DFT results

According to PBEsol, TaTiCo4Al10 [C2/m] has a calculated band gap of 0.00 eV.

According to SOGGA, a (110) film of Co3Pt2Al (about 8 Å thick ({110} on the underlying tetragonal axes), with Ti for the outermost Al) has a calculated band gap of 0.00 eV.

At the PBEsol level, a (10-10)-oriented Hf$_3$Cu$_4$Si$_2$ surface [P-62m] (5.4 Å film) shows a calculated band gap of 0.00 eV.

According to rev-vdW-DF2, a (110)-oriented C49 TiSi$_2$ surface [Cmcm] (17.0 Å film) has a calculated band gap of 0.00 eV. In experiments on bulk TiSi2 (C49, Cmcm), the band gap is 0 eV (metallic, no gap).